First-principles data

We ran ωB97X-D3(BJ) on the reactant complex of the gas-phase ligand exchange HfI4 + SiH(CH3)3 → HfHI3 + SiI(CH3)3 (singlet) and found that its Hf–I distance (bond broken in the reaction) is 2.67 angstrom, its Hf-I Mayer bond order (bond broken by the reaction) is 1.18, its Si–H distance (bond broken in the reaction) is 1.50 angstrom, its Si-H Mayer bond order (bond broken by the reaction) is 0.64, its r(Hf–H) for the bond made in the reaction is 2.06 angstrom and its Mayer bond order (MBO) of the Hf–H bond created during the reaction is 0.21.